First-principles data

Within r²SCAN+rVV10, C2H6O2 (P212121) is found to have a B/G ratio of 1.67, a vl of 4.11 km s⁻¹, a transverse sound velocity of 2.37 km s⁻¹, a mean sound velocity vm of 2.63 km s⁻¹, a ΘD of 403 K and a κL,min of 1.3 W/m·K.
Co1 Ni1 P2 Y1 (I-4m2, no. 119) was studied in DFT-r2SCAN, where its Bader partial charge averaged over Y sites equals 1.72 e, its Bader partial charge averaged over Co sites equals 0.05 e, its Bader partial charge averaged over Ni sites equals -0.05 e and its Bader partial charge averaged over P sites equals -0.86 e.
Within DFT-r2SCAN, Gd1 Lu1 O8 P2 (I-4m2, no. 119) is found to have a formation energy per atom of -3.25 eV atom⁻¹.
Within DFT-r2SCAN, Al1 Ni2 Sc2 (Immm, no. 71) is found to have a hyperbolic bandwidth of 0.00 eV and an absorptive part ε2 of the interband dielectric function averaged from 800 to 2500 nm of 30.
Within r²SCAN+rVV10 shifted to the HSE06 gap, Sr2(O2)Br3 (C2/m) is found to have a RI at 589 nm (vibration direction 18° from a) of 1.72, a refractive index at 589 nm at 18° to the c axis of 1.74 and a n (E ∥ b, λ = 589 nm) of 1.79.
Within DFT-r2SCAN, Ni4 Ti2 Zn3 (C2/m, no. 12) is found to have a 3d-projected local density of states at the Fermi level per eV per titanium atom of 0.71, a 3d-projected local density of states at the Fermi level per eV per nickel atom of 0.37 and a 3d-projected local density of states at the Fermi level per eV per zinc atom of 0.007.
C13H19ClGeN2 (P-1, no. 2) was studied in DFT-HSE06, where its calculated Eg^dir equals 2.86 eV and its calculated band gap including spin-orbit coupling equals 2.86 eV.
C3 S6 Ta6 Ti1 (C2/m, no. 12) was studied in DFT-r2SCAN, where its worst-axis resistivity scaling figure of merit ρ0 × λ equals 85.0 ×10⁻¹⁶ Ω m² and its spin polarization P of the electric current equals -51 %.
Within DFT-r2SCAN, potassium aluminum tungstate (P-3m1, no. 164) is found to have an electron eff. mass (ab plane) of 5.0 m_0 and an electron mass parallel to the c-axis of 10 m_0.
Al1 C1 Ru1 Y2 (P4/mmm, no. 123) was studied in DFT-r2SCAN, where its imaginary part of the interband dielectric function at 0.5 eV equals 23, its imaginary part of the interband dielectric function at 0.75 eV equals 24, its imaginary part of the interband dielectric function at 1 eV equals 25, its imaginary part of the interband dielectric function at 1.25 eV equals 20, its imaginary part of the interband dielectric function at 1.5 eV equals 21 and its imaginary part of the interband dielectric function at 2 eV equals 19.
C11H18Cl3N3O3 (Pc, no. 7) was studied in r²SCAN+rVV10, where its Bader partial charge averaged over C sites equals 0.55 e, its Bader partial charge averaged over H sites equals 0.14 e, its Bader partial charge averaged over O sites equals -1.25 e, its Bader partial charge averaged over N sites equals -1.32 e and its Bader partial charge averaged over Cl sites equals -0.28 e.
Within DFT-r2SCAN, Ga4 Mg1 Pt2 Sr1 (Amm2, no. 38) is found to have an imaginary part of the interband dielectric function at 3 eV of 11 and an imaginary part of the interband dielectric function at 5 eV of 6.4.
Within r²SCAN+rVV10, Br9 Ca1 Cs3 In2 (P-3m1, no. 164) is found to have a percentage of solar radiation absorbed by an opaque slab of 83 %, a fraction of daylight transmitted by a 10-nm-thick film of 95 %, a hyperbolic bandwidth of 0.00 eV and an absorptive part ε2 of the interband dielectric function averaged from 800 to 2500 nm of 4.8.
Al1 Ru2 Y2 (C2/c, no. 15) was studied in DFT-r2SCAN, where its C44 equals 40.8 GPa, its C55 equals 43.0 GPa, its C66 equals 39.5 GPa, its C15 equals -22.3 GPa, its C25 equals 3.8 GPa and its C35 equals 0.0 GPa.
Ag2 Cl6 Cu1 Na1 (P1, no. 1) was studied in DFT-r2SCAN, where its hole effective mass at 8° from the c axis equals 1.4 m_0, its effective hole mass along a direction 11° from the a axis equals 3.5 m_0 and its mh* (7° from b*) equals 11 m_0.
Cd1 Gd1 Rb1 Te3 (Cmcm, no. 63) was studied in r²SCAN+rVV10, where its electron mass parallel to the c-axis equals 23 m_0 and its conduction-band effective mass along a equals 35 m_0.